## Co [P63/mmc], (0001) cleavage through a layer of substitutional Ir on Co sites, Ir coverage 4.78 atoms nm⁻² or 1 per 4 primitive 1×1 cells, no net cell charge, cleavage through a 1.98 Å interlayer gap
DFT-PBEsol results
traction at a rigid opening displacement of 2.2 Å: 5.50 GPa

## polar orthorhombic HfO2 (space group Pca2_1) with compensating V_O on 3.12% of O sites and La on 12.5% of cation sites, the dopants filling adjacent cation planes normal to the b axis in turn, homogeneous switching, Pca2_1 → Pbcm → Pca2_1 with O crossing the cation planes, stress-free Hf28La4O62 cell
DFT (LDA) results
remark: the same calculation in r2SCAN+rVV10 missed its lab check; includes an atom's hop to another site; real films switch at far lower fields
intrinsic coercive field from max. dE/dP along the path, forward switching: 23.9 MV/cm
theoretical intrinsic coercivity from the steepest slope of the polarization-reversal path, backward: 16.0 MV/cm

## reaction Ni(CH2CHCH2)(Cp)* → Ni(Cp)* + CH2CHCH2* on Ni-terminated δ-Ni2Si(100) (axes b < a < c) precovered with 2.9 N(CH3)2 per nm², supercell area of 1.05 nm²
r2SCAN+rVV10//rev-vdW-DF2 results
remark: the same calculation in rev-vdW-DF2 missed its lab check on clean surfaces' barriers; the surface itself rearranges; the layer rearranges into a higher form than its reference, and a lower one may exist; it binds differently on the clean surface; the clean surface's value is doubtful
ΔE_a,app (covered − clean), with gas-phase reference states: 2.57 eV

## aqueous cleavage of the Si-O bond of Si(OH)3-OSO2OH (a cluster model of SiO2 in sulfuric acid) by HO2⁻ (keeping its O-O bond), 3 additional explicit H₂O, etchant at 1 mol L⁻¹, associative reaction path
r2SCAN-D4/SMD//B3LYP-D4 results
remark: this method missed its lab check; the change with temperature is unreliable
log10 of the per-bond transition state theory rate in s⁻¹ at 80 °C in 1 M etchant: 6.2

## ZrSi2 [Cmcm], interstitial O (O_i), H2O and H2 partial pressures of 1 bar each, compound formation neglected
r2SCAN+rVV10 on rescaled r2SCAN geometries results
remark: not checked against measurements
log10 of the oxygen solubility (atoms per host atom) at 100 °C: -12.9
log10 of the oxygen solubility (atoms per host atom) at 400 °C: -8.1
log10 of the oxygen solubility (atoms per host atom) at 800 °C: -5.8

## ZrO2 (monoclinic, P21/c) with anion-site fractions of 1.56% N and 1.56% H, variable-cell relaxation to zero stress, Zr32O62NH supercell
DFT-r2SCAN results
one third of the trace of the static dielectric tensor at fixed strain: 20.0
lowest principal low-frequency permittivity at constant strain, electronic plus ionic: 16.8
intermediate principal static κ at fixed strain: 20.9
highest principal component of the static clamped-strain permittivity: 22.2

## sapphire (Al2O3), pair made of Si substituting for Al and N substituting for O (SiAl–NO), charge +1, spin 1/2, about C1 symmetry, nucleus: Al with 5 O at 1.82 to 1.99 Å and 1 N at 2.16 Å, 2.16 Å from the atom with the most spin
DFT-HSE06 results
aluminum-27 nuclear quadrupole coupling eQV_zz/h: 3.96 MHz
quadrupole asymmetry parameter: 0.47
spin density integrated over the atom's Voronoi cell: 0.015 electrons
p-projected spin magnetization within the atom's PAW sphere: 0.004 electrons
d-projected spin magnetization within the atom's PAW sphere: 0.004 electrons

## amorphous In-Ga oxide (In:Ga = 1:1), O atom (neighbours Ga at 1.90 Å (which has 5 O), Ga at 2.00 Å (5 O), In at 2.08 Å (6 O), In at 2.20 Å (6 O)), defect-free, quenched sample 6, 1 eV broadening, energy scale calibrated to ZnO's measured peak
LAK with a full core hole on r2SCAN geometries results
remark: not checked against measurements; a learned potential made the glass
oxygen K-edge photoabsorption cross section at peak 1 of 3: 1.35 Mb
O K-edge absorption cross section at the 2nd of 3 peaks: 0.68 Mb
oxygen K-edge X-ray absorption cross section at peak 3 of 3: 0.48 Mb

## the reaction CH3CH(CH3)OH* → CH3C(CH3)OH* + H* on Mo(110) precovered with 1.1 PhMe per nm², 1.75 nm² cell
optB88-vdW//rev-vdW-DF2 results
remark: the same calculation in rev-vdW-DF2 missed its lab check on clean surfaces' barriers
reaction barrier measured from the adsorbed reactant: 0.95 eV

## atomic N on the β-Si3N4(10-10) surface carrying 4.5 NH2 and 4.5 NH per nm², coverage of 0.76 × 10¹⁴ cm⁻²
r2SCAN+rVV10 results
remark: at best metastable, as a reacted form is lower in r2SCAN+rVV10; a bond of the surface opens
sum of the net atomic Bader charges over the adsorbate: -1.02 e
adsorbate-induced shift of the vacuum level: 0.01 eV
absolute net spin population of the adsorbate from Hirshfeld analysis: 0.50 μB

## Ir [Fm-3m], randomly placed Ti atoms on Ir sites, 2.9 per 100 lattice sites
LDA on PBEsol geometries results
density of states at the Fermi level: 0.87 states/(eV atom)

## [Ag(C5H7O2)(OH)]⁻ in aqueous solution, linear, singlet, ligand bound by 1 C; ligand, in any protonation state: acetylacetonate
ωB97M-V/SMD//B3LYP-D4 with no outer waters results
highest occupied orbital eigenvalue ε_H: -8.568 eV
ε_LUMO (orbital may be diffuse): 0.734 eV
Gibbs energy of solvation in a continuum solvent: -251.5 kJ mol⁻¹
dipole moment (origin at the center of mass): 4.04 D

## free-standing (100) slab of polar orthorhombic (Pca21) ZrO2 with 6 cation layers, polar axis along c, 1 × 2 lateral supercell, bare slab, 1 Ce_Zr substitutionals per 51 Å² cell, dopants in the second cation layer
one-shot HSE06 on r2SCAN+rVV10 orbitals and geometries results
remark: the same calculation in r2SCAN+rVV10 missed its lab check; the doped film is only metastable with the dopants in the middle
Ce segregation energy from the middle of the slab, negative values favourable: -0.050 eV per Ce

## dissociation step *CHC(C)O → *CCO + *CH on the (110) facet of RuAl terminated by both Al and Ru
harmonic transition-state theory on RPBE//rev-vdW-DF2 results
log10(k_f/s⁻¹) at 200 °C: 11.8
log10(k_f/s⁻¹) at 300 °C: 12.0
log10(k_f/s⁻¹) at 400 °C: 12.2
log10 of the reverse rate constant in s⁻¹ at 300 °C, per site at unit coverages: 3.1

## a shorted capacitor of polar (Pca21) Hf0.5Zr0.5O2 (001) between Ti-ended TiN(111) electrodes, 8 cation planes thick, ordered alloy, rock-salt TiN strained to fit the film, abrupt single-domain model, polarization counted from cubic fluorite, with Ta in place of all the outermost cations and 1/2 O added for each outermost cation at its top interface, at the bottom electrode
PBEsol on r2SCAN+rVV10 geometries results
remark: the same calculation in r2SCAN+rVV10 missed its lab check; includes any change in the interface's bonding
change in electron Schottky barrier height on polarization reversal (P away from minus toward the electrode): 0.47 eV

## gas-phase ion-pair formation e⁻ + Ru(CO)2(tBu-dad) → Ru(CO)2⁺ + tBu-dad⁻ + e⁻, tBu-dad: 1,4-di-tert-butyl-1,4-diazabutadiene
ωB97M-V//ωB97X-D3(BJ) results
remark: not checked against measurements; far from the other functionals; a ground state's spin is unsure
thermochemical onset at 0 K: 9.80 eV

## AlAs [F-43m], PKA on the Al sublattice, PKA bonded to 4 As, 144-atom supercell, T = 0 K, recoil about 3° off [100] and 53° from the direction to a bonded neighbor, impact parameter 1.8 Å with the As atom 4.3 Å ahead, single trajectory at a PKA energy of 24.8 eV
r2SCAN molecular dynamics results
recoil atom displacement after 3.39 fs: 0.45 angstrom
recoil atom displacement after 5.13 fs: 0.67 angstrom
recoil atom displacement after 7.81 fs: 1.01 angstrom
recoil atom displacement after 10.6 fs: 1.34 angstrom
recoil atom displacement after 16.37 fs: 2.02 angstrom
recoil atom displacement after 24.07 fs: 2.92 angstrom

## surface reaction HfNBr_ads → HfBr_ads + N_ads on HfN(100) terminated by both Hf and N atoms
harmonic transition-state theory on optB88-vdW//rev-vdW-DF2 results
remark: the same calculation in rev-vdW-DF2 missed its lab check on barriers
log10(k_f/s⁻¹) at 200 °C: -22.3
log10(k_f/s⁻¹) at 300 °C: -16.2
log10(k_f/s⁻¹) at 400 °C: -11.9
log10 of the reverse rate constant in s⁻¹ at 300 °C, per site at unit coverages: 8.6

## amorphous form of GaF3, ligand transfer F* + TiCl4 → Cl* + TiFCl3, which hands Cl to a top Ga atom (originally bonded to 5 F), 1.39 nm² supercell
HSE06-D3(BJ)//r2SCAN+rVV10 results
remark: r2SCAN+rVV10 missed its lab check on barriers; a higher saddle may lie on the way; a lower path may exist; one site of one small amorphous model; the barrier may be largely the molecule's release from another site; the saddle may be that of another motion
energy of the transition state relative to the isolated reactants: -1.11 eV
backward barrier from the adsorbed product state: 0.10 eV

## GaP, Nb substituting for Ga (NbGa), charge +1, spin 1/2, about D2d symmetry, nucleus: Ga with 4 P at 2.36 Å, 7.72 Å from the atom with the most spin, mean of 8 alike
PBEsol on HSE06 geometries results
remark: the isotropic part lacks core polarization
isotropic hyperfine parameter a(⁶⁹Ga): 4.84 MHz
axial hyperfine coupling constant b of ⁶⁹Ga (with A∥ = a + 2b): 0.29 MHz

## gas-phase proton-transfer reaction GeCl4 + (CH3)2NNH2 → GeCl3NHN(CH3)2 + HCl
PW6B95-D3(BJ)//ωB97X-D3(BJ) results
remark: the same calculation in ωB97M-V missed its lab check on activation energies
ΔH‡(298 K) relative to separated reactants on the singlet surface: 60.7 kJ mol⁻¹

## Cl-terminated Si(100)-(2×1) (one Cl per dimer atom), etch step (*Si)2(*SiCl)SiCl + Cl2(g) → (*Si)2SiCl2 + *SiCl2 (Cl2 breaking the Si-Si dimer bond; biaxially strained by -2%), cell area 1.14 nm²
HSE06-D3(BJ)//r2SCAN+rVV10 results
remark: not checked against measurements
energy of adsorption before reaction (negative = favourable): -0.20 eV
reaction energy ΔE_r (product relative to isolated reactants): -1.20 eV

## 4H-SiC slab with a bare (11-20) face, reacted HF (split into F (on Si) and H (on C)), coverage 0.93 × 10¹⁴ cm⁻²
r2SCAN on r2SCAN+rVV10 geometries results
remark: other products may be lower
change in vacuum level on adsorption (after minus before): 0.05 eV

## monoclinic HfO2, pair made of Si substituting for Hf and C substituting for O (SiHf–CO), at the O site with 4 Hf neighbors (average distance 2.20 Å), spin moment 0 μB in the 0 charge state and 1 μB in the -1 charge state
DD-r2SCAN results
remark: it has rearranged away from the named sites; one charge is never the lowest (negative U)
mass-weighted atomic displacement between the relaxed 0 and -1 charge states: 4.46 amu^½ Å
largest atomic displacement between the 0 and -1 charge states: 0.67 angstrom

## initially bare TiN(100), then modified (added O: 8.4 per nm²), recoil ejection of TiO from the surface, kick along the outward normal to the group TiO as a whole with ligands that it shared with its neighbours, which has 5 Ti-N and 1 O-Ti bonds to the surface and whose Ti lies 1.80 Å below the highest atom, 0.71 nm² cell at 0 K, one trajectory after a recoil of 13.85 eV
r2SCAN molecular dynamics results
atomic-sphere magnetic moment of the TiO group at t = 8.37 fs: 0.00 μB
atomic-sphere magnetic moment of the TiO group at t = 17.6 fs: 0.00 μB
atomic-sphere magnetic moment of the TiO group at t = 28.06 fs: 0.69 μB
atomic-sphere magnetic moment of the TiO group at t = 39.82 fs: 0.83 μB
atomic-sphere magnetic moment of the TiO group at t = 52.42 fs: 0.93 μB
atomic-sphere magnetic moment of the TiO group at t = 67.57 fs: 0.93 μB

## interstitial oxygen near the interface between amorphous SiO2 and the underlying amorphous InGaZnO4, site 5.7 Å into a-InGaZnO4 as measured from interface 1, bonding partners 1 In + 1 O + 1 Zn and 2 Ga + 1 In + 1 Zn in charge states +2 and -2, respectively
HISS results
remark: one site in one model; a metastable level in HSE06; the glass itself may hold the carrier; the defect moves or rebonds away from this site; the same calculation in HSE06 missed its lab check
thermodynamic charge-state transition energy (0/-1) measured from the valence band top of amorphous InGaZnO4: 3.07 eV

## Mg at the Σ19 (331)[1-10] symmetric tilt grain boundary in fcc Cu, substituting for Cu, 0.9 solute atoms per nm²
LAK + Landauer transport results
remark: the same calculation in r2SCAN missed its lab check on pure metals' clean boundaries; may not be converged
segregation-induced change in GB specific resistance: -0.001 fΩ m²
area-specific resistance: 0.263 fΩ m²
average probability of electron reflection: 23.3 %
area-normalized Landauer conductance: 0.8850 ×10¹⁵ S/m²

## Ge(100)-(2×1):Br with one Br on each dimer atom, etch step (*Ge)2(*GeBr)GeBr + F(g) → (*Ge)2GeBrF + *GeBr• (F• breaking the Ge-Ge dimer bond), 1.28 nm² supercell
rev-vdW-DF2//r2SCAN+rVV10 results
remark: r2SCAN+rVV10 missed its lab check on barriers; a barrierless path may exist; any barrier to the etchant's arrival is left out; its electronic state is in doubt; semilocal DFT tends to lower or remove radicals' barriers; the saddle covers only a later part of the step
ΔE‡ relative to the initial state: 0.34 eV
energy of the transition state relative to the isolated reactants: -2.94 eV

## (001) CuCl2, ligand transfer Cl* + Sn(acac)2 → acac* + SnCl(acac), which hands acac to a top Cu atom (originally bonded to 4 Cl), 1.67 nm² supercell
r2SCAN+rVV10 results
remark: a lower magnetic state may exist; its electronic state is in doubt; the gas is oxidised by the surface as it binds
zero-point vibrational energy correction to the adsorption energy before reaction: 0.01 eV

## wurtzite ZnO [P63mc], Cu on Zn's site next to Li on Zn's site, charge -1, spin 1/2, about Cs symmetry, nucleus: Li with 4 O at 1.96 to 2.03 Å, part of the defect, 3.12 Å from the atom with the most spin
PBEsol on HSE06 geometries results
a_iso(⁷Li): 0.56 MHz
anisotropic ⁷Li hyperfine constant b (A∥ = a + 2b): 1.05 MHz
⁷Li quadrupolar coupling constant C_Q: -0.04 MHz
spin density integrated over the atom's Voronoi cell: 0.003 electrons

## gas-phase proton-transfer reaction B(CH3)3 + CH3SH → B(CH3)2(SCH3) + CH4
PW6B95-D3(BJ)//ωB97X-D3(BJ) results
remark: the same calculation in ωB97M-V missed its lab check on activation energies
ΔH‡(298 K) relative to separated reactants on the singlet surface: 81.2 kJ mol⁻¹

## amorphous InGaZnO4 of low density (4.75 g/cm³), O atom (bonded to 1 In, 1 Ga and 1 Zn; to 1 In, 1 Ga and 2 Zn without the defect; 1.49 Å from the defect) at an O vacancy with one H 4.3 Å away (charge +1; as H on metal; the missing O was bonded to 2 In and 1 Ga; the metals nearest to the vacant site are Ga at 1.9 Å, In at 2.4 Å, In at 2.9 Å, Zn at 3.3 Å and Zn at 4.0 Å)
DFT-r2SCAN results
remark: not checked against measurements; a learned potential made the glass; without the cell's charged background, about 0.2 eV higher per unit of positive charge; with the core hole its sign may differ
initial-state ΔBE(O 1s) vs. the O mean in the defect-free film: 0.20 eV
initial-state contribution to the O 1s binding energy shift, referenced to the same atom with no defect present: 0.35 eV